Simulation summary

Task: estimate the r²SCAN result for hexagonal Ir<sub>2</sub>B [P6<sub>3</sub>/mmc, No. 194].
Answer: V/N 11.8 A^3/atom

Task: estimate the r2SCAN+U+rVV10 result for monoclinic KCrCl<sub>3</sub> [Cc, No. 9].
Answer: V/N 24.6 A^3/atom

Task: estimate the r2SCAN+rVV10 result for tetragonal Li<sub>2</sub>CoS<sub>2</sub> [I-4m2, No. 119].
Answer: V/N 16.4 A^3/atom

Task: estimate the r²SCAN result for Ta4CoSi [P4/mcc].
Answer: V/N 15.8 A^3/atom